Task: estimate the r2SCAN+rVV10 result for a surface Al atom (bonded to 3 O, and to C of the adsorbate; 0.3 Å above the adsorbate-free surface's top heavy atom) beside reacted CF2 (split into CF (on Al and O) and F (on Al)) on clean α-Al2O3(0001) slab (surface coverage 0.73 nm⁻²) (remark: other products may be lower).
Answer: shortest Al-O bond distance 1.71 Å, longest Al–O bond length 1.74 Å and d(Al–C_ads) 2.19 Å